gaseous C6F12O, name: perfluoro(2-methyl-3-pentanone) by G0W0@ωB97X-D3(BJ)//ωB97X-D3(BJ) (remark: not checked against measurements) => ionization energy of occupied level 25, counted from the highest, degenerate levels grouped 39.8 eV, ionization energy of occupied level 27, counted from the highest, degenerate levels grouped 40.7 eV
gaseous Rh(C5Me5)(CO)2, name: dicarbonyl(pentamethylcyclopentadienyl)rhodium by G0W0@ωB97X-D3(BJ)//ωB97X-D3(BJ) (remark: not checked against measurements) => ionization energy of occupied level 25, counted from the highest, degenerate levels grouped 23.1 eV, ionization energy of occupied level 26, counted from the highest, degenerate levels grouped 24.5 eV, ionization energy of occupied level 27, counted from the highest, degenerate levels grouped 27.2 eV, ionization energy of occupied level 28, counted from the highest, degenerate levels grouped 34.0 eV
gaseous W(tBu)Cl5, name: (tert-butyl)pentachlorotungsten by G0W0@ωB97X-D3(BJ)//ωB97X-D3(BJ) (remark: not checked against measurements) => ionization energy of occupied level 25, counted from the highest, degenerate levels grouped 25.9 eV